HISS run on BaMg₄Sr (Imm2) finished: theoretical bandgap = 0.00 eV
PET-OMat-S+D3(BJ) (machine-learned potential) run on CaCdSeTe₂Zn (C2) finished: volume per atom = 32.5 Å³ per atom
DFT-PBEsol run on Cd₂P₄SiSn (I4̄), -1.2% biaxial strain in the (110) plane finished: lowest Γ-point phonon frequency excluding acoustic modes (imaginary reported as negative) = 57.38 1/cm
AM05 run on Ba2AgCu (R3m) finished: E_form = -0.01 eV per atom
LAK run on AlRh₃Sr₂ (R3̄m) finished: density of states within about 0.2 eV of the Fermi energy = 0.399 states/eV per atom
PET-OMat-S+D3(BJ) (machine-learned potential) run on ZrTiS6 (Pm), +3.6% shear strain between [010] and [001] (remark: without LO-TO splitting) finished: highest Γ-point phonon frequency = 550 1/cm
rVV10 run on AgCNO (Cmcm) finished: volume per atom = 15.3 Å³ per atom
Stillinger-Weber (force field) run on Cd₂Hg₂S₃Te (Pm) finished: Voigt–Reuss–Hill shear modulus = 27.03 GPa, Hill-averaged Young's modulus = 70.12 GPa, frequency of the highest optical mode at Γ in the computed cell = 358.9 1/cm, polycrystalline Poisson's ratio ν (Hill average) = 0.297, speed of sound (longitudinal, polycrystalline) = 3.782 km s⁻¹, v_t (polycrystal) = 2.031 km s⁻¹